First-principles data

formula; space group; system; theory; remark; result
SnTa3; Pm-3n; (100) slab, outermost layer a half layer of Ta, subsurface Ta2Sn; DFT (r2SCAN); -; outward relaxation of surface Ta atoms relative to the slab center -0.19 angstrom
SrZnNi(PO4)2; P-1; (001) surface, ending in Sr over O, from the bulk band edges; hybrid DFT (HSE06); -; EA 0.58 eV
ilmenite nickel titanium oxide; -; -; r2SCAN+U; -; "shortest Ti–O distance 1.87 angstrom; shortest Ni–O distance 2.05 angstrom"
LiNa3O7P2; C2221; (001) slab, outermost layer a half layer of Na, subsurface O, from the bulk band edges; hybrid DFT (HSE06); -; E_vac − E_VBM 7.16 eV
Ba2MoO6Zn; Fm-3m; F_O defect; r2SCAN with HSE06 band edges; further charges may be stable; "number of unpaired electrons in the +1 charge state 0.00; number of unpaired electrons in the 0 charge state 1"
CuGaSSe; Cc; (11-1) slab, outermost layer S, subsurface Ga, from the bulk band edges; DFT (r2SCAN); -; EA 4.39 eV
ScNi5; P6/mmm; (10-10) surface, ending in ScNi over Ni and, on the other side, ending in Ni over 2 Ni; DFT (r2SCAN); -; "avg. surface energy γ_s 2.16 J m⁻²; mean surface stress (f_xx + f_yy)/2 (tension positive) 0.7 N/m"
O5Sc2V; P1; -; r2SCAN+U; -; "shortest V–O distance 1.71 angstrom; shortest Sc–O distance 2.04 angstrom"